Simulation summary

Within r2SCAN+rVV10 shifted to the HSE06 gap, Rb2MnSeS2 [C2/m, monoclinic] is found to have a refractive index at long wavelengths of 2.44, an electronic permittivity of 5.96, a refractive index at 589 nm of 3.03, a birefringence at long wavelengths of 0.560, a birefringence at 589 nm of 2.095 and an onset of direct absorption at 1 per μm of 1.14 eV.

Within r2SCAN, BaNH [Cmcm, orthorhombic] is found to have a hole mass (along a) of 0.47 m_e, a hole mass (along b) of 1.9 m_e and a hole mass (along c) of 2.7 m_e.

Pb2CmSbO6 [C2/c, monoclinic] was studied in r2SCAN, where its calculated least direct gap equals 2.94 eV.

Y2CoGeO6 [P21/c, monoclinic] was studied in r2SCAN+U, where its largest spin moment within a sphere equals 2.60 μB and its best other order less best altermagnet equals -1.0 meV per magnetic atom.

Within r2SCAN, Y3Au2Zn9 [Immm] is found to have a states at the Fermi level of 0.38 per eV per atom.

Within r2SCAN+rVV10, RbNaTl2Cl8 [I-4, tetragonal] is found to have an energy above hull of 26 meV/atom, a cohesive energy of 2.80 eV/atom, a density of 3.84 g/cm³ and a formation energy with spin-orbit coupling of -1.357 eV/atom.

Within HSE06, BiCuTeO6 [Pc] is found to have a calculated band gap of 0.43 eV.

BaZn6Ga12 [R-3m, rhombohedral] was studied in r2SCAN, where its calculated band gap equals 0.00 eV.

Within r2SCAN, Sc4SnC2Sb [P-6m2, hexagonal] is found to have an interband ε2 (0.5 eV) of 7.3, an interband ε2 (0.75 eV) of 36, an interband ε2 (1 eV) of 20, an interband ε2 (1.25 eV) of 22, an interband ε2 (1.5 eV) of 17 and an interband ε2 (2 eV) of 16.

Within r2SCAN, Fe13Ni3 [Amm2, orthorhombic] is found to have a states at the Fermi level per eV per atom of its element (Fe 3d) of 0.49 and a states at the Fermi level per eV per atom of its element (Ni 3d) of 0.94.

CoNi3Pt4 [I4/mmm, tetragonal] was studied in r2SCAN, where its states at Fermi level with spin-orbit coupling equals 0.98 per eV per atom and its cohesive energy with spin-orbit coupling equals 4.99 eV/atom.

Within r2SCAN, PdAl4Si [R-3m, rhombohedral] is found to have an interband ε2 (0.5 eV) of 78, an interband ε2 (0.75 eV) of 40, an interband ε2 (1 eV) of 20, an interband ε2 (1.25 eV) of 18, an interband ε2 (1.5 eV) of 13 and an interband ε2 (2 eV) of 14.

Within HSE06, Ni5GaBi [P4/mmm] is found to have a calculated band gap with spin-orbit coupling of 0.00 eV.

Sc3Ag2Sn4 [C2/m, monoclinic] was studied in r2SCAN, where its states at Fermi level with spin-orbit coupling equals 0.42 per eV per atom.

tetragonal CeC2 [I4/mmm, tetragonal] was studied in r2SCAN, where its permittivity at 633 nm (ε1) equals -5.0 and its permittivity at 633 nm (ε2) equals 7.6.

NaLiUF6 [P42nm] was studied in r2SCAN+U, where its other spins edge below the valence band top equals 3.82 eV and its other spins edge above the conduction band bottom equals 0.65 eV.